Rb2CuI3 in No. 62 was studied in HSEsol, where its magnetization M equals 0.00 μB per atom.
Within DFT-r2SCAN, Mn2TeO6 in P312 is found to have a magnetization M of 0.00 μB per atom.
Y2NiPbP in No. 194 was studied in DFT-r2SCAN, where its magnetization M equals 0.00 μB per atom.
Mn5Ni4Be2Sb in No. 123 was studied in r2SCAN+rVV10 (remark: the magnetic order is undecided), where its magnetization M equals 0.00 μB per atom.